DFT results

rhombohedral Ti2Sc2C3 in R-3m by r2SCAN (remark: the magnetic order is undecided) -> magnetic moment 0.00 μB/atom
triclinic P4S10 in P-1 by r²SCAN+D4 -> volume 25.4 Å³/atom
hexagonal Ta2AlN3 in P63/mmc by r2SCAN -> calculated band gap 0.00 eV
rhombohedral Al2Sc2C3 in R-3m, start: r²SCAN by GW (G0W0@r²SCAN) -> calculated band gap 0.65 eV
monoclinic GaMnO3 in C2/m, (100)-oriented surface by r2SCAN -> ionization potential 5.72 eV
orthorhombic ScY2Si2 in Pnma by r2SCAN -> bulk modulus 75 GPa
orthorhombic RhBiO3 in Cmcm by G0W0@r²SCAN, before the exciton -> calculated band gap by G0W0, before the exciton 1.59 eV
triclinic Ca12Te4O25 in P1 by r2SCAN -> depth of the self-trapped hole's level 2.51 eV, hole self-trapping energy 1.22 eV